Computed values

* RuY6Zn5 [Cmmm]: DFT-r2SCAN Fermi-level density of states 0.59 per eV per atom
* In4Ni2Tb5 [Pbam]: DFT-r2SCAN Fermi-level density of states 0.65 per eV per atom
* Cr2LaP2 [I4/mmm]: DFT-r2SCAN Fermi-level density of states 0.49 per eV per atom
* AuPd2Sr6 [P-31m]: DFT-r2SCAN Fermi-level density of states 0.58 per eV per atom
* Nb4Ni4P4V [I4/m]: DFT-r2SCAN Fermi-level density of states 0.45 per eV per atom
* Y3ScGa12 [P4/mmm]: DFT-r2SCAN Fermi-level density of states 0.42 per eV per atom
* Ti8In4BN3 [P-3m1]: DFT-r2SCAN Fermi-level density of states 0.58 per eV per atom
* Gd2Ge4Ti3 [Pnma]: DFT-r2SCAN Fermi-level density of states 0.50 per eV per atom